[r2SCAN+SOC] Sc3Au2Al4 [C2/m], lattice parameters set to Sc3Au2Ga4 values: calculated energy band gap = 0.0 eV
[DFT-HSE06] LaScAl2O6 [P-3m1]: calculated energy band gap = 5.2 eV
[HLE16] In4Al3Sb7 [R3m], R3m ordering, 29% unlike pairs: calculated energy band gap = 0.2 eV
[DFT-HSE06] Sc2Ni3 [Cmce]: calculated energy band gap = 0.0 eV
[DFT (LDA)] V2CSb [P63/mmc], +1.5% biaxial strain in the (0001) plane: calculated energy band gap = 0.0 eV
[DFT-PBEsol] ScZr2Au3Al3 [Amm2], -1% biaxial strain in the (001) plane: calculated energy band gap = 0.0 eV
[DFT (LDA)] MnRuFeAl [F-43m] (remark: not the ground state): calculated energy band gap = 0.0 eV
[HSE06+D3(BJ)] C2H2N2S [Pnma], pressurized to 8 GPa: calculated energy band gap = 2.8 eV
[HSEsol] Zr2Ru3PdSi2Ge [Amm2]: calculated energy band gap = 0.0 eV
[HSE03] Hf2WCo3AlGe2 [Pm]: calculated energy band gap = 0.0 eV
[r2SCANh] MgPbSnTe3 [P3m1], uniaxially strained by +1.5% along [0001]: calculated energy band gap = 0.5 eV
[DFT-HSE06] Y2GaAl4Si [Amm2], (001)-plane biaxial strain: -1.5%: calculated energy band gap = 0.0 eV
[HSE03+SOC] Au3Ni4In2 [C2/m], (001)-plane biaxial strain: -1%: calculated energy band gap = 0.0 eV
[DFT-HSE06] PbSrInSbO6 [F-43m]: calculated energy band gap = 3.2 eV
[SCAN] Li2BaCrO4 [I-42m], lattice parameters set to Li2SrCrO4 values: calculated energy band gap = 1.7 eV
[DFT-r2SCAN] C12H14N4O6Hg [P-1]: calculated energy band gap = 2.5 eV
[HSE06+D3] C7H5Bi [Pc]: calculated energy band gap = 2.0 eV
[DFT-HSE06] Ga4P3Bi [I-42m]: calculated energy band gap = 1.2 eV
[DFT-HSE06] Rb2MgMnF6 [Fm-3m], spins ferromagnetic: calculated energy band gap = 5.9 eV
[DFT-HSE06] TaNbZr2Se6Te2 [P3m1], lattice parameters set to TaNbPt2Se6Te2 values: calculated energy band gap = 0.0 eV
[PBEsol+DMFT] Pd9Ni2Se [P4/mmm], lattice parameters set to Pd9Ni2Te values: calculated energy band gap = 0.0 eV
[DFT-HSE06] Fe3In2Si4 [Cmcm]: calculated energy band gap = 0.0 eV
[DFT-HSE06] In4SnSe8 [R3m]: calculated energy band gap = 0.4 eV
[DFT-HSE06] NbPt [Pm-3m]: calculated energy band gap = 0.0 eV; vs experimental value: NbPt (phase not stated): band gap = 0 eV (a metal, no gap)